r2SCAN meta-GGA gives PtNi2In4 (R-3m) (+1.5% uniaxial strain along [0001]) a lattice parameter along the a axis of 4.130 Å, a lattice constant c of 27.45 Å, a theoretical density of 9.479 g/cm^3, an average distance from each atom to its closest neighbor of 2.635 Å, a shortest center-to-vertex distance in the Pt coordination polyhedron of 2.622 Å and a maximum distance from Pt to its first-shell neighbors of 2.766 Å. r2SCAN meta-GGA gives ordered Mg0.5Zn0.5LaGe (#71) an average volume per atom of 24 Å³ per atom.